ScF₃(100), fivefold site, ligand transfer F* + SiCl4 → Cl* + SiFCl3, which hands Cl to a top Sc atom (originally bonded to 5 F), 1.62 nm² cell
functional: r2SCAN+rVV10
remark: this method missed its lab check on barriers; a more strongly bound state lies off this path
overall barrier (largest rise from any state to a later one, desorption included): 0.37 eV

polar Pca2_1 Hf₀.₅Zr₀.₅O₂(001) slab between the (110) faces of two molybdenum electrodes shorted together, 8 cation planes thick, ordered alloy, bcc Mo strained to fit the film, abrupt single-domain model, polarization counted from cubic fluorite, with Sr in place of all the outermost cations and 1 O removed for each outermost cation at its top interface, at the top electrode
functional: TASK on r2SCAN+rVV10 geometries
remark: the same calculation in r2SCAN+rVV10 missed its lab check; includes any change in the interface's bonding
change in the electron barrier on polarization switching (pointing away from the electrode minus toward it): -0.32 eV

an N vacancy near the interface of Si3N4 on the polar faces of GaN, 6.0 Å into the GaN from interface 2, the N face, (000-1), of GaN against Si3N4, at a site bonded to 4 Ga
functional: HISS
remark: one site in one model; the same calculation in HSE06 missed its lab check
effective correlation energy U (charge +2): -0.04 eV
effective correlation energy U (charge +1): 2.64 eV
effective correlation energy U (charge 0): 0.09 eV

YAG (Y₃Al₅O₁₂) (Ia3̄d, No. 230), chlorine in an interstitial position
functional: hybrid DFT (HSE06)
remark: a lower state may be missing; the host's gap may be too narrow; the guest may have taken a host atom's site; this method missed its lab check
transition level above valence band (+3/+1): 1.13 eV
transition level below conduction band (+3/+1): 5.15 eV
transition level above valence band (+1/0): 2.67 eV
transition level below conduction band (+1/0): 3.61 eV
transition level above valence band (0/-1): 3.22 eV
transition level below conduction band (0/-1): 3.06 eV

amorphous ternary oxide containing indium and zinc in a mole ratio of 1 to 5, O atom (bonded to 4 Zn at 1.95 to 2.05 Å), defect-free, quenched sample 5
functional: DFT (r2SCAN)
remark: such values missed their lab check; a learned potential made the glass
quadrupole coupling C_Q of ¹⁷O: -2.00 MHz
field-gradient asymmetry η: 0.34

amorphous Ga-Zn oxide (Ga:Zn = 2:1), random O atom, defect-free
functional: LAK with a full core hole on r2SCAN geometries
remark: such values missed their lab check; a learned potential made the glass
scatter (1σ) of the centroid of the O K-edge absorption (over 64 sites): 0.20 eV
centroid of the O K-edge absorption (over 528 to 548 eV, with 1 eV broadening, calibrated to ZnO's measured peak, mean over the 30 sites where it's bonded to 2 Ga and 1 Zn): 538.70 eV
centroid of the O K-edge absorption (over 528 to 548 eV, with 1 eV broadening, calibrated to ZnO's measured peak, mean over the 4 sites where it's bonded to 2 Ga and 2 Zn): 538.73 eV
centroid of the O K-edge absorption (over 528 to 548 eV, with 1 eV broadening, calibrated to ZnO's measured peak, mean over the 18 sites where it's bonded to 3 Ga): 538.82 eV
centroid of the O K-edge absorption (over 528 to 548 eV, with 1 eV broadening, calibrated to ZnO's measured peak, mean over the 7 sites where it's bonded to 1 Ga and 2 Zn): 538.62 eV
centroid of the O K-edge absorption (over 528 to 548 eV, with 1 eV broadening, calibrated to ZnO's measured peak, mean over the 4 sites where it's bonded to 1 Ga and 3 Zn): 538.58 eV

Ta(110) with 3.3×10¹⁴ cm⁻² F adsorbed on the terrace, etch step *TaO + *F → TaOF(g) (the Ta is an adatom, and takes F from the terrace), 1.23 nm² cell
functional: r2SCAN+rVV10
Bader charge of the reacting Ta atom at the transition state: 0.40 e
Bader charge of the reacting F atom at the transition state: -0.82 e

amorphous ternary oxide containing indium and gallium in a mole ratio of 1 to 1, Ga atom (bonded to 4 O; 1.78 Å from the defect) at an O vacancy (charge +2; the missing O was bonded to 1 In and 2 Ga; nearest metals Ga at 1.8 Å, Ga at 2.3 Å, In at 2.5 Å, In at 3.1 Å and In at 3.4 Å)
functional: DFT (r2SCAN)
remark: such values missed their lab check; a learned potential made the glass
quadrupole coupling C_Q of ⁷¹Ga: 9.4 MHz
field-gradient asymmetry η: 0.88